| Crystal | Symmetry | System | Functional | Remark | Result |
|---|---|---|---|---|---|
| Hf2VPt | P4/mmm | (110) slab, 4.6 Å thick film | DFT (PBEsol) | - | DOS within ~0.2 eV of EF 1.289 states/eV per atom |
| CdHg2S3 | Cmc21 | - | DFT (PBEsol) | - | bulk modulus B0 60 GPa |
| CrCoP | Pnma | tellurium substitutional on phosphorus, 1 out of 8 | DFT (PBEsol) | - | lattice constant a 5.732 angstrom; b-axis lattice constant 3.527 angstrom; unit cell dimension c 6.693 angstrom; avg. dopant–NN distance (9 neighbors) 2.494 angstrom; relative change in mean atomic volume 5.330 % |
| Co2NiIr2Al5 | Cm | - | hybrid DFT (HSE06) | - | volume per atom 12.7 Å³ per atom |
| LaYGa2Al2 | P-3m1 | neutral aluminum vacancy, 24-atom supercell, referenced to the pure elements | PET-OMat-S (machine-learned potential) | - | formation enthalpy 1.54 eV |
| Ag2SnTiS4 | Pmn21 | (110) slab, 10.5 Å thick film | r2SCAN+D3(BJ) | - | electron affinity (EA) 4.12 eV |
| RuCuAl4 | I4/mmm | neutral aluminum on the ruthenium site, 24 atoms/cell | r2SCAN+rVV10 | - | DOS within ~0.4 eV of EF 0.360 states/eV per atom |
| MnIn2GeO6 | R3 | neutral In vacancy (site 2 of 2), 40-atom cell | r2SCAN+rVV10 | - | calculated largest energy gap near the Fermi level 0.768 eV; calculated HOMO-LUMO energy gap ΔEHL 0.768 eV |
| ScCuSe2 | P3m1 | (11-20) slab, 15.5 Å thick film | HISS | - | calculated electronic band gap 2.23 eV |
| TiCu4 | Pnma | (100) slab, 8.9 Å thick film | EAM (force field) | - | surface energy 1.62 J/m2 |
| LaRhNiSi2 | P4/nmm | - | DFT (PBEsol) | - | volume per atom 16.4 Å³ per atom |
| Pt4Pd3 | Immm | - | hybrid DFT (HSE06) | doubtful: it includes the strain energy of another functional's geometry | heat of formation -0.02 eV/atom |
| LaZnSn | P63/mmc | zirconium substitutional on lanthanum (site 1 of 2), 1 out of 12 | hybrid DFT (HSE06) | - | DOS within ~0.4 eV of EF 0.253 states/eV per atom |
| GaAl2BN4 | I-4 | (100) slab, 6.3 Å thick film | hybrid DFT (HSE06) | doubtful: a missing or small moment may come from starting with too little spin, or none | ionisation energy 6.14 eV |
| Zr2SeS | Imma | - | DFT (r2SCAN) | - | density 6.268 g/cc; mean nearest-neighbour (NN) spacing 2.671 angstrom; lattice constant a 5.127 angstrom; b-axis lattice constant 5.131 angstrom; unit cell dimension c 11.82 angstrom; average nearest-neighbor distance around S (CN = 6) 2.756 angstrom |
| In3Ga2P3Sb2 | Cm | zinc substitutional on gallium (next to 2 P and 2 Sb), 1 out of 6 | DFT (PBEsol) | - | calculated HOMO-LUMO energy gap ΔEHL 0.000 eV |